Calculated properties

Task: estimate the HSE result for a sheet of Zr2TiS3Se3.
Answer: electron affinity 5.22 eV

Task: estimate the rVV10 result for an isolated sheet of TlCrO$_2$Cl$_2$ (Pmm2) (1 monolayer) (remark: doubtful).
Answer: ionization energy 6.31 eV

Task: estimate the r²SCAN result for a neutral Mg vacancy defect (VMg) (site 1 of 3) in Mg$_9$LaY$_2$ (C2/m) (cell size N$_{atoms}$ = 36).
Answer: density of states within about 0.4 eV of the Fermi level 0.850 states/eV per atom

Q: What does GGA-PBEsol give for a neutral Zn-on-Sr antisite (ZnSr) in SrZn$_2$InGa (I4mm) (25-atom host supercell, chemical potentials taken from the elemental phases)?
A: The defect formation energy is 2.92 eV.

Q: What does r2SCAN+rVV10+SOC give for a neutral Sr-on-Ca antisite (SrCa) (site 2 of 3) in SrCa$_5$Ag$_6$ (P2/m) (24-atom host supercell, chemical potentials taken from the elemental phases) (remark: doubtful: it includes the strain energy of another functional's geometry)?
A: The defect formation energy is 0.06 eV.

Q: What does optPBE-vdW give for ScHfZn2 (P4/mmm)?
A: The density of states within about 0.4 eV of the Fermi level is 0.787 states/eV per atom.

Q: What does GGA-PBEsol give for KEuPdO$_3$(100) (C2/m) (slab thickness = 18.9 Å)?
A: The surface energy is 0.60 J/m2.

Q: What does GGA-PBEsol give for the (010) surface of Hg2Zn3S5 (Imm2) (9.9 Å film)?
A: The surface energy is 0.30 J/m2.